Relaxed structures from a DFT study of C on Sb's site at the Sb core of the 30° Shockley partial in GaSb (F-43m)

They can include metastable forms and reference structures, such as a clean host or a free molecule. Learned potentials proposed many of the starting structures, and made any amorphous part.

The defect in the dipole's cell (CGa288Sb287, charge -1), relaxed in r2SCAN:
576
Lattice="23.1983 -21.2788 1.0439 21.9976 21.2788 -0.9209 0 0 17.3492" pbc="T T T"
Sb 13.518 10.176 -0.388
Ga 31.13 11.167 -0.313
Sb 18.588 6.607 -0.197
Sb 26.146 6.645 -0.164
Ga 21.1 7.494 -0.163
Ga 28.643 7.549 -0.222
Sb 21.082 10.153 -0.176
Sb 28.638 10.211 -0.227
Ga 23.59 11.038 -0.17
Ga 16.044 11.053 -0.249
Sb 16.074 13.719 -0.219
Ga 26.097 14.579 -0.163
Sb 23.709 3.09 -0.078
Ga 18.631 3.942 -0.126
Ga 26.204 3.987 -0.106
Sb 23.595 13.695 -0.132
Ga 18.599 14.597 -0.144
Sb 26.143 17.232 -0.081
Sb 18.671 17.256 -0.055
Ga 21.2 18.152 -0.028
Ga 16.374 0.358 0.061
Ga 23.819 0.435 0.051
Sb 13.94 -0.656 0.154
Ga 29.058 -3.095 0.263
Sb 31.692 -7.504 0.433
Sb 34.229 -3.874 0.433
Ga 13.495 -3.397 0.364
Ga 34.211 -6.562 0.535
Ga 11.609 -6.204 0.508
C 11.598 -4.171 0.495
Sb 9.187 -7.462 0.64
Ga 6.645 -3.178 0.774
Ga 36.778 -3.032 0.929
Sb 6.663 -0.493 0.935
Ga 4.238 0.468 1.046
Sb 44.604 -0.459 1.181
Ga 42.127 0.448 1.246
Sb 4.582 3.11 1.304
Sb 36.936 -0.384 1.405
Ga 7.147 3.954 1.374
Sb 7.189 6.625 1.479
Ga 37.314 4.073 1.621
Sb 37.348 6.714 1.656
Ga 9.72 7.491 1.691
Sb 12.359 3.021 1.832
Sb 34.831 3.228 1.824
Ga 32.361 7.587 1.795
Sb 32.342 10.227 1.823
Ga 12.257 11.095 1.753
Ga 14.856 3.96 1.949
Sb 14.81 6.623 1.862
Sb 29.889 6.649 1.934
Sb 17.312 10.171 1.933
Ga 27.351 11.046 1.946
Sb 10.41 -0.782 1.983
Ga 29.945 3.991 2.002
Sb 22.371 6.621 2.014
Ga 17.325 7.51 1.955
Ga 24.874 7.506 2.004
Sb 24.851 10.159 1.992
Ga 19.828 11.051 1.989
Sb 19.845 13.71 2.029
Sb 27.347 13.693 1.982
Ga 22.358 14.593 2.047
Sb 32.518 -0.432 2.131
Sb 19.928 3.081 2.065
Sb 27.461 3.093 2.065
Ga 22.432 3.966 2.075
Sb 22.419 17.251 2.137
Ga 24.932 18.142 2.111
Ga 10.624 -3.469 2.172
Sb 25.124 -0.454 2.21
Ga 12.733 0.407 2.24
Ga 20.07 0.431 2.239
Ga 27.616 0.438 2.166
Ga 22.772 -17.267 2.348
Sb 17.58 -0.46 2.286
Sb 20.267 -18.164 2.381
Sb 22.835 -14.611 2.429
Ga 25.347 -13.729 2.441
Ga 22.819 -6.642 2.439
Sb 15.142 -4.019 2.422
Sb 22.751 -3.987 2.369
Ga 17.645 -3.113 2.352
Ga 25.257 -3.107 2.373
Ga 17.846 -13.698 2.493
Sb 25.368 -11.07 2.473
Sb 17.847 -11.05 2.519
Ga 20.346 -10.173 2.474
Ga 27.885 -10.192 2.52
Sb 20.318 -7.521 2.455
Sb 27.876 -7.53 2.493
Sb 30.349 -3.978 2.476
Ga 32.861 -3.05 2.529
Ga 12.816 -10.113 2.612
Sb 12.774 -7.45 2.598
Ga 15.289 -6.656 2.552
Ga 30.391 -6.639 2.575
Sb 32.943 -11.104 2.685
Sb 35.479 -7.502 2.74
Ga 34.809 0.714 2.658
Ga 7.838 -6.699 2.796
Sb 8.02 -4.073 2.811
Ga 38.013 -6.652 2.982
Ga 8.155 0.378 2.983
Sb 38.071 -3.989 3.071
Ga 40.624 -3.123 3.168
Sb 3.06 -0.466 3.216
Ga 0.588 0.452 3.285
Sb 40.891 -0.466 3.4
Ga 38.424 0.404 3.503
Sb 8.456 3.016 3.522
Sb 38.538 3.098 3.731
Ga 36.097 7.614 3.828
Ga 11.006 3.87 3.922
Sb 10.998 6.564 3.893
Ga 33.625 4.185 3.983
Sb 33.587 6.794 3.976
Ga 13.516 7.494 4.003
Sb 13.519 10.176 3.95
Ga 31.095 11.073 4.019
Sb 18.598 6.627 4.141
Ga 28.634 7.523 4.111
Sb 28.602 10.173 4.107
Ga 16.042 11.06 4.09
Sb 16.064 13.728 4.123
Sb 16.145 3.081 4.162
Sb 31.207 3.1 4.155
Ga 18.658 3.968 4.216
Ga 26.197 3.97 4.228
Sb 26.14 6.625 4.169
Ga 21.109 7.508 4.175
Sb 21.093 10.166 4.159
Ga 23.602 11.051 4.164
Sb 23.617 13.71 4.201
Ga 18.589 14.598 4.201
Ga 26.126 14.597 4.165
Sb 26.231 17.254 4.22
Ga 31.273 0.417 4.308
Sb 23.705 3.084 4.254
Sb 18.65 17.258 4.298
Ga 21.174 18.15 4.319
Sb 21.375 -0.454 4.392
Sb 28.803 -0.452 4.39
Ga 16.273 0.433 4.432
Ga 23.864 0.431 4.37
Sb 24.006 -18.163 4.51
Ga 26.532 -17.269 4.523
Sb 18.951 -3.99 4.528
Ga 21.455 -3.109 4.512
Sb 13.783 -0.501 4.536
Ga 19.024 -17.266 4.569
Sb 19.081 -14.609 4.642
Sb 26.599 -14.611 4.613
Ga 21.583 -13.723 4.607
Sb 21.596 -11.065 4.639
Ga 24.103 -10.184 4.637
Sb 24.082 -7.527 4.617
Ga 26.594 -6.652 4.645
Ga 19.059 -6.64 4.622
Sb 26.533 -3.996 4.565
Ga 13.997 -3.16 4.648
Ga 29.042 -3.098 4.607
Ga 29.127 -13.738 4.677
Sb 29.159 -11.069 4.702
Ga 16.595 -10.174 4.699
Sb 16.572 -7.531 4.691
Sb 11.509 -3.99 4.718
Sb 14.089 -11.021 4.757
Ga 31.684 -10.182 4.825
Sb 31.698 -7.502 4.769
Ga 11.569 -6.642 4.832
Sb 34.248 -3.877 4.769
Ga 34.22 -6.564 4.869
Sb 9.084 -7.564 4.958
Ga 6.776 -3.166 5.036
Ga 36.822 -3.074 5.246
Sb 6.935 -0.493 5.205
Ga 34.898 0.709 5.172
Ga 4.434 0.44 5.33
Sb 44.517 -0.459 5.553
Ga 42.039 0.452 5.634
Sb 4.609 3.1 5.628
Sb 37.183 -0.453 5.689
Ga 7.157 3.957 5.68
Sb 7.199 6.628 5.798
Ga 37.338 4.087 5.909
Sb 37.351 6.729 5.977
Ga 9.728 7.493 6.021
Sb 34.872 3.209 6.073
Ga 12.258 11.098 6.09
Sb 12.325 3.017 6.189
Sb 14.8 6.617 6.206
Ga 32.351 7.585 6.182
Sb 32.338 10.219 6.183
Ga 14.847 3.948 6.295
Ga 29.934 3.988 6.303
Sb 22.376 6.624 6.349
Sb 29.878 6.643 6.275
Ga 17.321 7.506 6.293
Ga 24.878 7.503 6.337
Sb 17.313 10.169 6.268
Sb 24.845 10.156 6.33
Ga 19.832 11.048 6.324
Ga 27.344 11.034 6.288
Sb 27.338 13.683 6.325
Sb 32.744 -0.373 6.41
Sb 19.943 3.089 6.402
Sb 27.451 3.088 6.405
Ga 22.443 3.97 6.414
Sb 19.855 13.708 6.36
Ga 22.369 14.595 6.377
Ga 24.971 18.15 6.414
Ga 20.113 0.439 6.539
Ga 27.564 0.434 6.549
Sb 22.45 17.253 6.452
Sb 17.635 -0.459 6.56
Sb 25.085 -0.459 6.575
Sb 20.249 -18.161 6.725
Ga 22.761 -17.265 6.69
Sb 22.734 -3.989 6.7
Ga 17.741 -3.112 6.719
Ga 25.241 -3.112 6.708
Sb 22.827 -14.608 6.77
Ga 17.852 -13.699 6.826
Ga 25.34 -13.719 6.78
Sb 25.367 -11.06 6.81
Ga 20.344 -10.171 6.811
Sb 20.316 -7.518 6.796
Sb 27.884 -7.519 6.829
Ga 22.817 -6.642 6.78
Sb 15.266 -4.015 6.81
Sb 30.369 -3.956 6.808
Ga 12.574 0.407 6.756
Sb 17.846 -11.052 6.859
Ga 27.887 -10.183 6.858
Ga 15.317 -6.666 6.866
Ga 30.404 -6.623 6.908
Ga 32.887 -3.01 6.85
Sb 32.946 -11.103 7.021
Ga 12.847 -10.208 6.96
Sb 12.833 -7.573 6.957
Sb 35.474 -7.499 7.082
Ga 10.329 -3.274 7.068
Ga 7.837 -6.732 7.158
Sb 7.841 -4.094 7.244
Ga 38.006 -6.646 7.334
Sb 38.054 -3.981 7.44
Ga 40.602 -3.109 7.523
Sb 3.121 -0.456 7.476
Ga 7.956 0.468 7.493
Ga 0.644 0.452 7.561
Sb 10.301 -0.687 7.744
Sb 40.767 -0.442 7.797
Ga 38.279 0.503 7.942
Sb 8.403 3.082 7.884
Sb 38.503 3.168 8.083
Sb 10.989 6.577 8.235
Ga 36.106 7.578 8.181
Ga 10.985 3.888 8.274
Ga 33.638 4.017 8.297
Sb 33.622 6.673 8.304
Ga 13.512 7.501 8.344
Sb 13.521 10.181 8.287
Sb 28.595 10.158 8.448
Ga 16.048 11.056 8.426
Ga 31.079 11.07 8.362
Sb 16.168 3.084 8.499
Sb 31.171 3.123 8.483
Ga 18.668 3.982 8.55
Sb 18.606 6.637 8.478
Sb 26.128 6.624 8.511
Ga 21.116 7.512 8.512
Ga 28.623 7.507 8.453
Sb 21.091 10.168 8.499
Ga 23.598 11.048 8.504
Sb 16.077 13.722 8.455
Sb 23.606 13.705 8.542
Ga 18.604 14.6 8.53
Ga 26.11 14.586 8.509
Ga 31.398 0.48 8.554
Sb 23.704 3.083 8.597
Ga 26.197 3.971 8.569
Sb 26.149 17.242 8.588
Sb 18.687 17.259 8.619
Ga 21.223 18.151 8.649
Sb 21.33 -0.453 8.749
Sb 28.904 -0.446 8.688
Ga 16.457 0.444 8.736
Ga 23.818 0.429 8.727
Sb 24.019 -18.164 8.836
Ga 26.542 -17.27 8.846
Sb 14.017 -0.487 8.828
Ga 19.018 -17.261 8.916
Sb 26.604 -14.612 8.939
Ga 21.577 -13.719 8.948
Sb 18.99 -3.989 8.904
Sb 26.531 -3.987 8.901
Ga 21.482 -3.106 8.869
Ga 29.048 -3.097 8.937
Sb 19.073 -14.604 8.986
Ga 29.133 -13.745 9.006
Sb 21.594 -11.061 8.977
Sb 29.16 -11.075 9.036
Ga 16.59 -10.182 9.041
Ga 24.103 -10.18 8.976
Sb 16.562 -7.533 9.034
Sb 24.088 -7.522 8.955
Ga 19.055 -6.643 8.968
Ga 26.6 -6.645 8.981
Ga 14.035 -3.15 8.99
Sb 14.09 -11.055 9.133
Sb 31.691 -7.503 9.108
Sb 34.228 -3.873 9.108
Ga 31.683 -10.183 9.161
Ga 11.613 -6.815 9.176
Ga 34.211 -6.561 9.209
Sb 11.623 -4.203 9.176
Sb 9.084 -7.58 9.313
Ga 6.639 -3.133 9.439
Ga 36.778 -3.03 9.603
Sb 6.666 -0.456 9.606
Ga 4.229 0.473 9.719
Sb 44.607 -0.458 9.856
Ga 42.129 0.448 9.921
Sb 4.575 3.116 9.978
Ga 7.131 3.982 10.047
Sb 36.936 -0.381 10.08
Sb 7.185 6.645 10.152
Ga 37.311 4.082 10.304
Sb 37.342 6.725 10.347
Ga 9.722 7.495 10.367
Ga 12.259 11.097 10.428
Sb 12.362 3.036 10.51
Sb 34.829 3.231 10.502
Sb 14.813 6.633 10.538
Ga 32.359 7.574 10.474
Sb 32.341 10.21 10.504
Ga 14.866 3.971 10.627
Sb 29.885 6.638 10.612
Ga 17.33 7.517 10.632
Sb 17.316 10.177 10.61
Ga 27.346 11.038 10.627
Sb 10.377 -0.693 10.681
Sb 19.937 3.088 10.743
Sb 27.458 3.088 10.741
Ga 29.943 3.983 10.68
Sb 22.373 6.624 10.691
Ga 24.875 7.505 10.681
Sb 24.846 10.158 10.669
Ga 19.833 11.056 10.666
Sb 19.851 13.715 10.703
Sb 27.344 13.688 10.661
Ga 22.366 14.597 10.723
Sb 32.518 -0.43 10.806
Ga 27.614 0.434 10.843
Ga 22.438 3.969 10.753
Sb 22.445 17.254 10.819
Ga 24.967 18.145 10.808
Sb 25.121 -0.457 10.887
Ga 12.74 0.427 10.947
Ga 20.084 0.438 10.919
Ga 22.773 -17.267 11.021
Sb 17.599 -0.454 10.969
Sb 20.267 -18.164 11.055
Sb 22.834 -14.61 11.103
Ga 25.347 -13.728 11.115
Sb 25.367 -11.069 11.146
Sb 20.32 -7.519 11.136
Ga 22.821 -6.641 11.117
Sb 22.741 -3.987 11.058
Sb 30.345 -3.977 11.149
Ga 17.738 -3.109 11.077
Ga 25.249 -3.11 11.055
Ga 17.844 -13.699 11.173
Sb 17.844 -11.052 11.203
Ga 20.343 -10.172 11.152
Ga 27.885 -10.193 11.194
Sb 27.874 -7.531 11.167
Ga 15.31 -6.661 11.213
Ga 30.39 -6.639 11.249
Sb 15.26 -4.01 11.172
Ga 32.858 -3.049 11.203
Ga 12.847 -10.204 11.338
Ga 34.809 0.716 11.334
Sb 32.944 -11.1 11.36
Sb 12.829 -7.567 11.372
Sb 35.48 -7.5 11.414
Ga 10.365 -3.277 11.35
Ga 7.843 -6.721 11.509
Sb 7.865 -4.079 11.559
Ga 38.014 -6.651 11.656
Sb 38.075 -3.988 11.743
Ga 8.129 0.442 11.668
Ga 40.629 -3.124 11.839
Sb 3.066 -0.462 11.896
Ga 0.591 0.451 11.961
Sb 40.892 -0.467 12.075
Ga 38.425 0.403 12.177
Sb 8.439 3.06 12.201
Sb 38.539 3.097 12.407
Ga 36.098 7.615 12.54
Ga 11.004 3.873 12.605
Sb 10.998 6.567 12.57
Sb 13.519 10.177 12.626
Ga 33.625 4.185 12.663
Sb 33.587 6.794 12.659
Ga 13.516 7.495 12.682
Ga 31.096 11.073 12.697
Sb 16.143 3.078 12.839
Sb 31.207 3.101 12.834
Sb 18.597 6.626 12.818
Sb 26.14 6.625 12.847
Ga 28.634 7.523 12.787
Sb 21.093 10.166 12.836
Sb 28.603 10.173 12.785
Ga 16.042 11.06 12.766
Ga 23.603 11.052 12.844
Sb 16.064 13.729 12.798
Sb 23.705 3.083 12.933
Ga 18.656 3.967 12.891
Ga 26.197 3.97 12.905
Ga 21.109 7.508 12.852
Sb 23.618 13.71 12.879
Ga 18.591 14.598 12.875
Ga 26.127 14.597 12.851
Sb 26.239 17.254 12.948
Ga 23.865 0.431 13.049
Ga 31.273 0.417 12.986
Sb 18.654 17.257 12.971
Ga 21.179 18.15 12.993
Sb 21.377 -0.455 13.076
Sb 28.803 -0.452 13.067
Ga 16.269 0.429 13.106
Sb 24.007 -18.163 13.184
Ga 19.025 -17.267 13.245
Ga 26.531 -17.267 13.201
Sb 26.534 -3.997 13.243
Ga 21.46 -3.109 13.221
Sb 13.776 -0.505 13.229
Sb 19.082 -14.609 13.32
Sb 26.599 -14.609 13.289
Ga 21.583 -13.723 13.282
Sb 21.596 -11.065 13.315
Ga 24.103 -10.184 13.313
Sb 24.083 -7.528 13.295
Ga 26.594 -6.653 13.322
Ga 19.061 -6.639 13.306
Sb 18.956 -3.99 13.273
Ga 13.99 -3.166 13.347
Ga 29.042 -3.099 13.283
Ga 29.126 -13.736 13.359
Sb 29.159 -11.068 13.379
Ga 16.593 -10.167 13.382
Sb 16.572 -7.524 13.374
Sb 31.698 -7.502 13.443
Sb 34.248 -3.877 13.441
Sb 14.091 -11.02 13.509
Ga 31.684 -10.181 13.501
Ga 11.57 -6.633 13.538
Ga 34.22 -6.564 13.543
Sb 9.087 -7.563 13.666
Sb 11.509 -3.981 13.662
Ga 6.781 -3.156 13.82
Ga 34.898 0.708 13.848
Ga 36.822 -3.075 13.917
Sb 6.935 -0.486 13.887
Ga 4.434 0.441 14.015
Sb 44.519 -0.459 14.228
Ga 42.041 0.45 14.309
Sb 4.607 3.101 14.306
Sb 37.183 -0.455 14.362
Ga 7.155 3.956 14.379
Sb 7.199 6.627 14.483
Ga 37.342 4.077 14.591
Sb 34.874 3.207 14.749
Sb 37.358 6.716 14.668
Ga 9.727 7.493 14.699
Ga 12.257 11.098 14.765
Sb 12.315 2.994 14.866
Sb 14.795 6.604 14.882
Ga 32.355 7.6 14.861
Sb 17.309 10.162 14.944
Sb 32.342 10.238 14.865
Ga 14.831 3.931 14.972
Ga 29.936 3.997 14.98
Sb 22.374 6.62 15.026
Sb 29.883 6.655 14.953
Ga 17.314 7.497 14.97
Ga 24.876 7.503 15.015
Sb 24.848 10.155 15.008
Ga 19.827 11.043 15.001
Ga 27.347 11.037 14.969
Sb 19.85 13.703 15.036
Sb 27.335 13.681 15.007
Sb 32.745 -0.374 15.086
Sb 19.934 3.081 15.079
Sb 27.455 3.094 15.081
Ga 22.435 3.966 15.091
Ga 22.363 14.592 15.054
Sb 22.435 17.25 15.135
Ga 24.951 18.148 15.112
Sb 17.616 -0.469 15.24
Ga 20.098 0.43 15.217
Ga 27.568 0.438 15.225
Sb 25.089 -0.457 15.253
Sb 20.252 -18.163 15.4
Ga 22.763 -17.266 15.366
Sb 22.829 -14.609 15.444
Sb 22.748 -3.99 15.391
Ga 17.647 -3.12 15.44
Ga 25.252 -3.11 15.39
Ga 17.854 -13.695 15.503
Ga 25.341 -13.72 15.457
Sb 25.369 -11.062 15.485
Sb 17.848 -11.047 15.539
Ga 20.347 -10.172 15.489
Ga 27.889 -10.184 15.536
Sb 20.316 -7.52 15.478
Sb 27.886 -7.52 15.505
Ga 15.291 -6.641 15.528
Ga 22.817 -6.644 15.458
Sb 30.373 -3.956 15.482
Ga 32.89 -3.011 15.525
Ga 12.557 0.382 15.463
Ga 30.405 -6.623 15.583
Sb 15.136 -4.003 15.583
Sb 32.945 -11.103 15.696
Ga 12.82 -10.107 15.687
Sb 12.786 -7.447 15.732
Sb 35.474 -7.499 15.756
Ga 7.826 -6.724 15.87
Ga 38.005 -6.647 16.008
Sb 7.955 -4.096 15.987
Sb 38.052 -3.982 16.112
Ga 10.556 -3.47 16.242
Ga 40.599 -3.112 16.193
Sb 3.119 -0.459 16.157
Ga 7.981 0.409 16.182
Ga 0.644 0.452 16.238
Sb 10.319 -0.778 16.441
Sb 40.77 -0.446 16.471
Ga 38.282 0.493 16.615
Sb 8.416 3.039 16.561
Sb 38.51 3.155 16.758
Sb 10.987 6.57 16.91
Ga 36.102 7.592 16.855
Ga 10.985 3.88 16.95
Ga 33.64 4.02 16.971
Sb 33.624 6.678 16.979
Ga 13.509 7.496 17.018
Ga 31.401 0.482 17.229
Sb 16.125 3.021 17.174
Sb 31.174 3.127 17.157
Sb 21.328 -0.451 17.423
Sb 28.908 -0.444 17.363
Sb 24.019 -18.164 17.513
Ga 26.543 -17.272 17.526
Ga 21.47 -3.103 17.543
Ga 19.021 -17.262 17.59
Sb 26.605 -14.613 17.617
Ga 21.581 -13.721 17.622
Sb 24.091 -7.525 17.63
Ga 19.038 -6.645 17.642
Sb 18.973 -3.991 17.577
Sb 26.545 -3.987 17.576
Sb 19.078 -14.605 17.66
Ga 29.135 -13.749 17.689
Sb 21.599 -11.064 17.652
Sb 29.161 -11.077 17.714
Ga 16.587 -10.163 17.715
Ga 24.106 -10.182 17.652
Sb 16.541 -7.516 17.706
Ga 26.603 -6.645 17.656
Sb 14.087 -11.035 17.807
Ga 31.683 -10.184 17.837
